{"compound": "free-standing Hf0.5Zr0.5O2 slab (parent phase: tetragonal P42/nmc, orientation: (110), cation layers: 2)", "system": "Miller indices referred to a 3.6 × 3.6 × 5.2 Å cell, alternating Hf and Zr planes, 2 O each replaced by 2 F per surface per 26 Å² cell", "method": "r2SCAN on r2SCAN+rVV10 geometries", "remark": "not checked against measurements; the film left that phase as it relaxed, and what it became depends on the search", "slab excess energy over the bulk crystal and isolated HF and H2O at 0 K, divided by the combined area of both faces [J/m^2]": -1.645, "energy with respect to the bulk monoclinic (P21/c) phase and isolated HF and H2O molecules at 0 K [meV per cation]": -1231.9, "unsigned vacuum potential jump ΔV_vac between opposite faces [eV]": 0.00}
{"compound": "free-standing HfO2 slab (parent phase: tetragonal P42/nmc, orientation: (001), cation layers: 6)", "system": "hkl for a 3.6 × 3.6 × 5.2 Å cell, adsorbate-free, in-plane cell optimized, areas quoted as cleaved", "method": "r2SCAN+rVV10", "remark": "not checked against measurements; the film left that phase as it relaxed, and what it became depends on the search", "slab energy in excess of the bulk crystal divided by the total area of both surfaces [J/m^2]": 1.216, "ΔE_tot w.r.t. the bulk P21/c phase [meV per cation]": 449.3, "unsigned vacuum potential jump ΔV_vac between opposite faces [eV]": 0.00}